Simulation summary

CuZnS2 (P3m1, No. 156) | DFT (PBEsol) | density of states within about 0.2 eV of the Fermi energy: 0.461 states/eV per atom | mean carrier speed at the Fermi energy: 4.011 10⁵ m/s
(11-20) Zn5Se4Te surface (R3m, No. 160), 8.0 Å film | SCAN | CBM depth below vacuum: 3.41 eV
(010) PtNiGe2 surface (P21/m, No. 11), 7.3 Å film | DFT-LDA | workfunction: 4.78 eV
Ge5SiN8 (R-3m, No. 166), V_N⁰ defect (next to 4 Ge), 28-atom cell, from the pure elements | DFT (PBE) (remark: doubtful: it includes the strain energy of another functional's geometry) | E_f: 2.22 eV